Simulation summary

Mg2SeTe (I-42d, No. 122) (under biaxial strain of +2.4% in the (001) plane, other dimensions fixed) was studied in MACE-MPA-0 (machine-learned potential), where its energy relative to the unstrained structure equals 9.328 meV atom⁻¹ and its average in-plane stress (σ_xx + σ_yy)/2 (tensile > 0) equals 1.936 GPa.

Within SevenNet-0 (machine-learned potential), PbCdSn2Se4 (Pmmm, No. 47) (+3.38% shear, axes [100] and [010]) is found to have an energy relative to the unstrained structure of 1.287 meV atom⁻¹ and a shear stress component of 0.450 GPa.